Computed values

| Compound | Space group | System | measured | Method | E_form [eV/atom] |
|---|---|---|---|---|---|
| GaNi6La12 | Im-3 | - | - | r2SCAN meta-GGA | -0.3 |
| ScWN3 | R3c | - | - | r2SCAN meta-GGA | -1.1 |
| TaMn3 | Fm-3m | - | - | r2SCAN meta-GGA | 0.1 |
| Ti11Ba4O26 | P1 | - | - | r2SCAN+U | -3.4 |
| CuI2O6 | P2_1/m | - | CuI2O6 (monoclinic): formation enthalpy = -411 kJ/mol | r2SCAN+U+rVV10 | -0.5 |
| Pt4Th3 | R-3 | - | - | r2SCAN meta-GGA | -1.3 |
| Ag2BaSiS4 | I-42m | - | - | r2SCAN meta-GGA | -1.1 |
| TlLiS | P4/nmm | - | - | r2SCAN meta-GGA | -0.9 |
| AlZn2AgS4 | I-4 | - | - | r2SCAN meta-GGA | -0.9 |
| ScOs2Si2 | I4/mmm | - | - | r2SCAN meta-GGA | -0.7 |
| ScAsO3 | Pnma | - | - | HSE06 hybrid DFT | -2.4 |
| BaMg2S3 | Immm | - | - | r2SCAN meta-GGA | -1.9 |
| Fe2Y2Ba4O11 | Pmc2_1 | - | - | r2SCAN meta-GGA | -2.8 |
| MnAs2O4 | P42/mbc | - | - | r2SCAN+U | -1.6 |
| CrFeP | Pnma | - | - | r2SCAN meta-GGA | -0.5 |
| Nb5Ga3H | I4/mcm | no spin | - | r2SCAN meta-GGA | -0.5 |
| Sr2BiIrO6 | R-3 | - | - | r2SCAN meta-GGA | -1.9 |
| Al2Nb3 | P4/mbm | - | - | r2SCAN meta-GGA | -0.3 |
| Mn2PbF6 | P-31m | - | - | r2SCAN meta-GGA | -2.8 |
| CuTa2O6 | P42/mnm | - | - | r2SCAN meta-GGA | -2.5 |
| AlBaKH6 | Pnma | - | - | r2SCAN meta-GGA | -0.4 |
| Cd3Mg2TeS4 | Cmc2_1 | - | - | r2SCAN meta-GGA | -1.1 |
| Cs2TeSe4 | C2/m | - | - | r2SCAN+rVV10 | -0.8 |
| NaCaCl3 | R-3 | - | - | r2SCAN meta-GGA | -2.5 |
| La2CCl | R-3m | - | - | r2SCAN meta-GGA | -1.3 |
| Ti2MgO4 | I4_1/a | - | - | r2SCAN+U | -3.1 |
| Sn3Bi2Se6 | Pnma | - | - | optB86b-vdW | -0.4 |
| FeBi2O6 | C2/c | - | - | r2SCAN meta-GGA | -1.1 |
| corderoite (Hg3S2Cl2) | - | - | - | r2SCAN+rVV10 | -0.6 |
| CoTcTi2 | Fm-3m | - | - | r2SCAN meta-GGA | -0.5 |
| Y2GeP | Cmcm | - | - | r2SCAN meta-GGA | -1.4 |
| tetragonal scheelite BiVO4 | I41/a | - | - | r2SCAN meta-GGA | -2.1 |